Compound & Case & Method & Formation energy [eV] \\
\hline
GeSc2SeTe3 & neutral Ge vacancy in a sheet, 28-atom simulation cell, with respect to the elemental phases & MACE-MPA-0 (machine-learned potential) & 1.01 \\